Calculated properties

amorphous InGaZnO4 with a low mass density of 5.24 g cm⁻³, O atom (neighbours Ga at 1.83 Å (which has 4 O), Ga at 1.87 Å (3 O), In at 2.34 Å (5 O); 2.72 Å from the defect) at an O vacancy (charge +1; the missing O was bonded to 2 Ga and 1 Zn; nearest metals Ga at 1.8 Å, Zn at 2.1 Å, Ga at 2.7 Å, Zn at 3.1 Å and Zn at 3.6 Å)
functional: LAK on r2SCAN geometries
remark: not checked against measurements; a learned potential made the glass; this form is never the stable one in HSE06
one-third of the trace of the ¹⁷O hyperfine tensor: -71.0 MHz
smallest-magnitude principal value of the ¹⁷O hyperfine tensor: -62.3 MHz
intermediate-magnitude principal value of the ¹⁷O hyperfine tensor: -62.4 MHz
principal ¹⁷O hyperfine coupling constant of largest magnitude: -88.4 MHz